Q: What does detailed balance with unit sticking on rev-vdW-DF2 give for Ni(iPr-dad)2 adsorbed on Al-terminated NiAl(100) (iPr-dad: 1,4-diisopropyl-1,4-diazabutadiene) (remark: this method missed its lab check on binding energies)?
A: The log10(k_des/s⁻¹) at 200 °C is -7.8, the log10(k_des/s⁻¹) at 300 °C is -2.8 and the log10(k_des/s⁻¹) at 400 °C is 0.6.

Q: What does detailed balance with unit sticking on rev-vdW-DF2 give for adsorbed HI on θ-CuAl2(101) with mixed Al/Cu termination (remark: this method missed its lab check on binding energies; some starts fell apart, so it may be short-lived)?
A: The log10(k_des/s⁻¹) at 200 °C is 11.7, the log10(k_des/s⁻¹) at 300 °C is 12.1 and the log10(k_des/s⁻¹) at 400 °C is 12.3.

Task: estimate the detailed balance with unit sticking on r2SCAN+rVV10//rev-vdW-DF2 result for CH3CH2CH3 adsorbed on Al/Cu-terminated η2-CuAl (001) (b < c < a axis convention) (remark: the same calculation in rev-vdW-DF2 missed its lab check on binding energies).
Answer: log10(k_des/s⁻¹) at 200 °C 11.9, log10(k_des/s⁻¹) at 300 °C 12.3 and log10(k_des/s⁻¹) at 400 °C 12.6

Task: estimate the detailed balance with unit sticking on rev-vdW-DF2 result for Al(C2H5)2(EtCp) adsorbed on Al-terminated Ni2Al3(10-11) (remark: this method missed its lab check on binding energies; an adsorbate's ring lies on the surface, and has nearly left its metal).
Answer: log10(k_des/s⁻¹) at 200 °C -3.5, log10(k_des/s⁻¹) at 300 °C 0.4 and log10(k_des/s⁻¹) at 400 °C 3.1